Calculated properties

ordered HgS₀.₅Te₀.₅ in P3m1, No. 156, biaxially strained by +1% in the (0001) plane, cell otherwise fixed | GGA-PBEsol | mean NN distance 2.634 Å | shortest Te–X distance (X in the first shell) 2.787 Å | longest Te bond length in the first coordination shell 2.831 Å
CuCl2, sheet, +2% biaxial strain in its plane | GGA-PBE | mean NN distance 2.294 Å | thickness d from the bottommost to the topmost atom 2.695 Å | shortest Cu–X distance (X in the first shell) 2.294 Å | longest Cu bond length in the first coordination shell 2.294 Å
ordered Ga₀.₇₅Al₀.₂₅Te₀.₁₂₅Se₀.₈₇₅ in P3m1, No. 156, biaxially strained by +1% in the (101̄0) plane, cell otherwise fixed | r2SCAN+D3(BJ) | mean NN distance 2.466 Å | shortest Al–X distance (X in the first shell) 2.453 Å | longest Al bond length in the first coordination shell 2.486 Å
manganese titanate in R3c, No. 161, biaxially strained by -2.25% in the (0001) plane, cell otherwise fixed | GGA-PBEsol | mean NN distance 1.905 Å | shortest Mn–X distance (X in the first shell) 2.004 Å | longest Mn bond length in the first coordination shell 2.150 Å
ordered Ge₀.₂₅Si₀.₇₅O₂ in C2, No. 5, +2.4% uniaxial deformation along [010], cell otherwise fixed | GGA-PBEsol | mean NN distance 1.633 Å | shortest O–X distance (X in the first shell) 1.619 Å | longest O bond length in the first coordination shell 1.744 Å
Cd₆Se₅Te in Cm, No. 8, biaxially strained by +2.25% in the (010) plane, cell otherwise fixed | r²SCAN | mean NN distance 2.709 Å | shortest Cd–X distance (X in the first shell) 2.684 Å | longest Cd bond length in the first coordination shell 2.864 Å
RhCo₂ in C2/m, No. 12, -3% uniaxial deformation along [010], cell otherwise fixed | GGA-PBEsol | mean NN distance 2.448 Å | shortest Rh–X distance (X in the first shell) 2.491 Å | longest Rh bond length in the first coordination shell 2.625 Å
CuFeI₄ in Cm, No. 8, biaxially strained by -4.5% in the (001) plane, cell otherwise fixed | rev-vdW-DF2 | mean NN distance 2.698 Å | shortest I–X distance (X in the first shell) 2.652 Å | longest I bond length in the first coordination shell 2.775 Å
Zr2FeCu3 in R-3m, on the lattice of Zr2FePt3 | GGA-PBEsol | mean NN distance 2.674 Å | avg. NN distance at the Cu site (12 neighbors) 2.800 Å
ordered Sc₀.₅In₀.₅N in P6̄m2, No. 187, +3.6% uniaxial deformation along [0001], cell otherwise fixed | GGA-PBEsol | mean NN distance 2.149 Å | shortest In–X distance (X in the first shell) 2.149 Å | longest In bond length in the first coordination shell 2.407 Å
Fe₂Ga in Cmmm, No. 65, constrained to the Fe₂Sn lattice | GGA-PBEsol | mean NN distance 2.484 Å | avg. NN distance at the Ga site (14 neighbors) 2.793 Å
sulvanite copper niobium sulfide, constrained to the Cu₃VS₄ lattice | GGA-PBE | mean NN distance 2.329 Å | avg. NN distance at the Nb site (4 neighbors) 2.321 Å
Ba₂Ti₂N₃F₃ in P4̄m2, No. 115, constrained to the Ba₂Zr₂N₃F₃ lattice | GGA-PBE | mean NN distance 2.288 Å | avg. NN distance at the Ti site (6 neighbors) 2.176 Å
CoNi2Si6 in I4/mmm, +4.5% shear strain between [001] and [100] | GGA-PBE | mean NN distance 2.307 Å | shortest Co–X distance (X in the first shell) 2.297 Å | longest Co bond length in the first coordination shell 2.344 Å
Ru4GeSi3 in R3, +2.4% uniaxial strain along [0001], other dimensions held | r²SCAN | mean NN distance 2.402 Å | shortest Si–X distance (X in the first shell) 2.389 Å | longest Si bond length in the first coordination shell 3.051 Å
In3GaAs4 in P-43m, +1.6% uniaxial strain along [111], other dimensions held | GGA-PBE | mean NN distance 2.593 Å | shortest In–X distance (X in the first shell) 2.679 Å | longest In bond length in the first coordination shell 2.693 Å